According to PBEsol, harmonic, SrHf(BO3)2 [No. 148] (element: Sr) has a PBEsol rms displacement of Sr along one axis at 298 K of 0.096 angstrom.